At the transition-state theory on optB88-vdW//r2SCAN+rVV10 (no better than guessing on published processes) level, the initial uptake of HfCl4 after the inhibitor benzaldehyde (100 Pa; a full layer wherever it stays) on clean Ru(0001) compared with amorphous HfO2 with an OH density of 6.7 nm⁻² (precursor at 10 Pa) (remark: r2SCAN+rVV10 missed its lab check on sticking probabilities; first steps on ideal surfaces, not a film's selectivity; one patch of a glass that a learned potential made; the limits are for a further step that takes 1 s or no time; this approach missed its lab check on selectivity; uptake on HfO2 may be too high; uptake on Ru(0001) may be too high) shows a lower limit of log10 of the uptake rate on Ru(0001) over that on HfO2 (150 °C) of -4.1, a lower limit of log10 of the uptake rate on Ru(0001) over that on HfO2 (250 °C) of -6.4, a lower limit of log10 of the uptake rate on Ru(0001) over that on HfO2 (350 °C) of -8.1, a upper limit of log10 of the uptake rate on Ru(0001) over that on HfO2 (150 °C) of 0.0, a upper limit of log10 of the uptake rate on Ru(0001) over that on HfO2 (250 °C) of -3.9 and a upper limit of log10 of the uptake rate on Ru(0001) over that on HfO2 (350 °C) of -4.0.